Simulation summary

Formula  Space group  System  Method  Remark  Result
MoSi2–TaN–MoSi2 sandwich (electrodes: C11b (110), interlayer: Ta-terminated NaCl-structure (111), 3 atomic planes)  -  written from the bottom layer up, lattice-matched with 3:7:3 surface cells, strains up to 3.3%, close-packed rows misoriented by 19° at the lower interface and 19° at the upper  r²SCAN  an idealized interface  interlayer spacing (between the lower MoSi2 and the TaN) 2.33 Å; shortest Si-N distance (between the lower MoSi2 and the TaN) 3.62 Å; shortest Si-Ta distance (between the lower MoSi2 and the TaN) 2.48 Å; shortest Mo-N distance (between the lower MoSi2 and the TaN) 3.81 Å; shortest Mo-Ta distance (between the lower MoSi2 and the TaN) 2.67 Å
monoclinic HfO2  P21/c  Ti on Hf's site next to interstitial O, charge -2, on the O site with 3 Hf at 2.04 to 2.14 Å, atom: O with 3 Hf at 2.06 to 2.22 Å and 5 O at 2.36 to 2.60 Å, part of the defect  HSE06 ΔSCF on r2SCAN geometries  such values missed their lab check  core-level O 1s binding-energy shift (relative to the mean over O's sites in the perfect crystal) -1.45 eV
Ti:HfO2 in the non-polar Pbcn phase, 25% Ti on cation sites  -  cell and ions relaxed to zero stress, single Hf24Ti8O64 SQS cell  GGA-PBEsol  not checked against measurements  shortest edge of the pseudocubic cell 4.824 Å; middle edge of the pseudocubic cell 5.113 Å; longest edge of the pseudocubic cell 5.659 Å
methyl-functionalized amorphous SiO2 (model of SiOCH) with 2.8 Si-CH3/nm² and 1.4 OH/nm²  -  reaction triazole → C2H2N3* + H* (by N-H scission, opening one of the surface's Si-O bonds; triazole = 1,2,4-triazole), 1.45 nm² of surface per supercell  ωB97M-V//r2SCAN+rVV10  r2SCAN+rVV10 missed its lab check on barriers; one patch of a glass that a learned potential made; the slab may have a lower form  activation barrier (from the adsorbed state) 2.25 eV; transition-state energy (relative to the separated reactants) 1.26 eV